Computed values

With BEEF-vdW, we obtain for the (010) Sc₂In₂GaN₅ surface in Immm, #71 (4.6 Å thick) (remark: doubtful: it includes the strain energy of another functional's geometry) a γ_surf of 0.79 J/m2.